DFT results

PBEsol at r²SCAN's lattice run on ordered Hf0.5Zr0.5O2 (Pc), Al–N defect pair (Al_Hf–N_O), polar orthorhombic phase, alternating Hf and Zr (001) planes, +1 charge state, 3-fold coordinated O site, C1 symmetry finished: N-O bond distance at the defect site = 1.404 angstrom, interatomic distance d_Al–O from the defect Al, averaged over 2 adjacent O atoms = 1.848 angstrom
RPBE at r²SCAN's lattice run on cubic Y2O3, N–Si defect pair (N_O–Si_Y), C1-symmetric defect with net charge +3 finished: N-O bond distance at the defect site = 1.409 angstrom, interatomic distance d_Si–O from the defect Si, averaged over 3 adjacent O atoms = 1.662 angstrom